PBEsol run on intermetallic Ni13Au3 (Amm2, No. 38), Pt dopant on an Au site (next to 2 Au and 10 Ni), site fraction 1/6 finished: density of states within about 0.4 eV of the Fermi level = 1.488 states/eV per atom, net spin moment of the cell = 15.95 μB, largest spin moment on one atom = 0.692 μB
HSE06 run on niobium selenide Nb5Se4 (I4/m, No. 87), Bi dopant on a Nb site (7-fold site), site fraction 1/15 finished: density of states within about 0.4 eV of the Fermi level = 0.402 states/eV per atom
mBEEF run on intermetallic Hf5Pt3 (I4/mcm, No. 140), neutral Pt antisite on the Hf site (4-fold site), 32-atom supercell finished: density of states within about 0.4 eV of the Fermi level = 0.964 states/eV per atom
LDA run on Co7Ti4Ge3Si3 (R3m, No. 160), Ni dopant on a Co site (12-fold site), site fraction 1/14 finished: density of states within about 0.4 eV of the Fermi level = 0.762 states/eV per atom
optB88-vdW run on barium iridium gallium nitride Ba2IrGaN (P4/mmm, No. 123), Bi dopant on an Ir site, site fraction 1/6 finished: density of states within about 0.4 eV of the Fermi level = 0.644 states/eV per atom
PBEsol+SOC run on cerium niobium oxide CeNbO4 (C2/c, No. 15), Cr dopant on a Nb site, site fraction 1/4 finished: density of states within about 0.4 eV of the Fermi level = 1.262 states/eV per atom, net spin moment of the cell = 4.696 μB, largest spin moment on one atom = 2.554 μB, largest orbital moment on one atom, in size = 0.645 μB
r2SCAN run on intermetallic Mo3Rh5 (Amm2, No. 38), neutral Mo vacancy defect (site 3 of 3), 32-atom supercell finished: density of states within about 0.4 eV of the Fermi level = 0.812 states/eV per atom
r2SCAN+SOC run on Ti6Ge2Si (P31m, No. 157), neutral Si vacancy defect, 54-atom supercell finished: density of states within about 0.4 eV of the Fermi level = 0.686 states/eV per atom